## pristine Cu(111), surface Cu atom (bonded to 9 Cu, and to 2 C of the adsorbate; 0.2 Å above the adsorbate-free surface's top heavy atom) beside the adsorbed product of the step Et* → CH2=CH2* + H* (earlier: Et is adsorbed alone), areal coverage of 1.14 per square nanometer
PBEsol ΔSCF on r2SCAN+rVV10 geometries results
remark: the product may have lower forms
BE(Cu 2p3/2) relative to the Fermi edge with single-line experimental calibration: 932.99 eV
Cu 2p3/2 CLS relative to the substrate component: 0.18 eV